1. IrCo3 in Imm2: HSE06 hybrid DFT (remark: doubtful: it includes the strain energy of another functional's geometry) ΔE_f -0.05 eV per atom